At the DFT (r2SCAN) level, an O atom (bonded to 3 In; 3.37 Å from the defect) at an O vacancy holding one H (charge +1; as H on metal; the missing O was bonded to 3 In; nearest metals In at 2.0 Å, In at 2.2 Å, In at 2.3 Å, Ga at 3.2 Å and Zn at 3.6 Å) in low-density amorphous InGaZnO$_{4}$ (4.75 g/cm³) (remark: not checked against measurements; a learned potential made the glass; without the cell's charged background, about 0.2 eV higher per unit of positive charge; with the core hole its sign may differ) shows an initial-state contribution to the O 1s binding energy shift from the average over O atoms in the defect-free film of 0.15 eV and an initial-state chemical shift of the O 1s XPS binding energy from the same atom's defect-free value of 0.28 eV.